Calculated properties

## hexagonal close-packed thulium
PBEsol results
remark: 4f moments left out
spin contribution to the Tm magnetic moment: 0.00 Bohr magnetons
expt.: ordered moment = 7 μB (hexagonal, for Tm, neutron diffraction)